First-principles data

InAl5AsSb5 (P3m1) was studied in WC (remark: doubtful: it includes the strain energy of another functional's geometry), where its formation energy equals -0.2 eV/atom.
Within PBEsol, Sr3Hf2Se7 (I4/mmm, #139) is found to have a formation energy of -1.6 eV/atom.
Within HSE06, Ag2FeCuSb2O8 (P-4, #81) (remark: doubtful: it relaxed to a cell whose proportions differ from the given one's by over 8%) is found to have a formation energy of -0.9 eV/atom.
Ga4Al3PAs6 (R3m) was studied in SevenNet-l3i5+D3(BJ) (machine-learned potential), where its formation energy equals -0.4 eV/atom.